First-principles data

[HSE06] 4H-SiC in P6_3mc, substitutional iron on the silicon site (Fe_{Si}), 4H polytype, hexagonal (h) Si site, charge +2, 2 unpaired electrons (remark: from a small supercell, whose images affect the defect strongly): d(Fe–C) for the 4 closest C atoms = 1.91 angstrom, stretching force constant between iron and each of its 4 nearest carbon atoms = 7.7 eV/Å²